Simulation summary

- huntite-type YFe3B4O12 [R32], substitutional nitrogen on the oxygen site (N_O) (site 3 of 3), doped with 8.33% nitrogen: HSE06 hybrid DFT (remark: not the ground state) computed widest gap in the density of states around EF 1.814 eV, computed gap between the highest occupied and lowest unoccupied levels 1.814 eV, total spin moment ms of the cell 14 μ_B, largest atomic spin magnetic moment 4.292 μ_B
- Li2PNO2 [Cmc21], Ge substituting for P, 1 in 6: r²SCAN0 computed widest gap in the density of states around EF 5.767 eV, computed gap between the highest occupied and lowest unoccupied levels 1.688 eV, total spin moment ms of the cell 1 μ_B, largest atomic spin magnetic moment 0.485 μ_B
- GeSi2 [P-3m1], under +1% of biaxial strain in the (0001) plane ({111} on the underlying cubic axes): HSE06 hybrid DFT computed widest gap in the density of states around EF 1.087 eV, computed gap between the highest occupied and lowest unoccupied levels 1.087 eV
- SnPtS4 [P-3m1], under +2% of biaxial strain in the (0001) plane: PBE+D3(BJ) computed widest gap in the density of states around EF 0.351 eV, computed gap between the highest occupied and lowest unoccupied levels 0.351 eV